compound; space group; system; method; remark; result
monoclinic hafnium(IV) oxide; P21/c; substitutional arsenic impurity at the oxygen site (AsO), on O bonded to 4 Hf at 2.20 Å on average, magnetization 1 μB per cell at charge +4 and 0 μB per cell at charge +3; r²SCAN; "it has rearranged away from the named sites; one charge is never the lowest (negative U); such barriers missed their lab check, and real ones can be far lower"; classical capture barrier from the configuration-coordinate curves (electron capture at charge +4) 2.46 eV
the gas-phase reaction AlCl2(NEtMe) → AlHCl2 + MeN=CHMe; -; -; PBE0-D3(BJ); not checked against measurements; "reaction enthalpy at 298 K 169.9 kJ/mol; reaction entropy at 298 K and 1 bar 166 J/(mol K)"